Computed values

1. α-cristobalite SiO2(101) slab bearing 4.9 NH2 per square nanometer of surface, band of the antisymmetric deformation of CH3 bonded to N (mixed with the antisymmetric deformation of CH3 bonded to C; 6 modes per cell) at the reacting site after the step N-H* + Hf(NEtMe)4 → N-Hf(NEtMe)3* + HNEtMe, 1.6 nm² per periodic cell: rev-vdW-DF2 (remark: such values missed their lab check in r2SCAN+rVV10; one of several forms of this termination; the product may have lower forms) harmonic wavenumber (intensity-weighted mean) 1436 cm-1
2. zinc-blende Si0.5Ge0.5, hydrogen–hydrogen defect pair (H_i–H_i), an ordered alloy, charge 0, C2v symmetry, local vibrational mode: the highest of 4, mainly a stretch of H-H: HSE06 at r2SCAN's lattice harmonic wavenumber (64-site cell, one k-point) 3918 cm-1
3. beta-silicon nitride, magnesium–hydrogen defect pair (Mg_Si–H_i), charge -1, C1 symmetry, local vibrational mode: the 2nd highest of 3 found about its light atoms, a bend or wag of H across its bond to N: r2SCAN meta-GGA (remark: further local modes may be missing) harmonic wavenumber 1378 cm-1, harmonic wavenumber (¹⁵N in place of ¹⁴N at an N 1.04 Å from the defect's H) 1374 cm-1
4. clean (2 × 1) Si(001) surface, band of the scissor of SiH2 bonded to Ge and Si (one mode per cell) at the reacting site after the step Si2H6(g) → Si2H5* + H* (at neighbouring atoms of two dimers in one row (bare Si and bare Ge)), 2.4 nm² per periodic cell: r2SCAN+rVV10 (remark: the product may have lower forms) harmonic wavenumber 912 cm-1, harmonic wavenumber with D in place of H 660 cm-1